When Zr2AuN (space group Cmcm) is calculated with r2SCAN meta-GGA, the volume is 16 A^3/atom.
When W3Re2C4 (space group P63/mmc) is calculated with r2SCAN meta-GGA, the volume is 11 A^3/atom.
We ran r2SCAN meta-GGA on BiAlO4 (space group P-421m) and found that its volume is 11 A^3/atom.
We ran r2SCAN+rVV10 on RbLa4InSb2Te2 (space group R-3m) and found that its volume is 37 A^3/atom.
We ran r2SCAN meta-GGA on ErRuH5 (space group C2/m) and found that its volume is 9 A^3/atom.
When Dy5Mo(BO3)6 (space group P-3) is calculated with r2SCAN meta-GGA, the volume is 12 A^3/atom.
When Ta3Au4 (space group I4/mmm) is calculated with r2SCAN meta-GGA, the volume is 18 A^3/atom.
We ran r2SCAN meta-GGA on Sr2Zn2SnSi (space group Pmmn) and found that its volume is 26 A^3/atom.